A surface Hf atom (bonded to 5 O and N, and to N of the adsorbate; 1.2 Å below the adsorbate-free surface's top heavy atom) beside intact adsorbed N2H4 on amino-functionalized (001) facet of monoclinic-phase HfO2, carrying 3.8 NH2 bridges and 3.8 OH bridges per nm² (areal coverage of 0.95 per square nanometer) was studied in HSE06 ΔSCF on r2SCAN+rVV10 geometries (remark: its lab check passed, but had no case like this; the surface is metastable, as it has a lower form; its calibration, in a metal, may not carry over; less sure for a transition metal in a compound), where its Hf 4f7/2 core ionization energy (relative to the vacuum level of the surface with no adsorbate, calibrated using one experimental peak) equals 20.57 eV.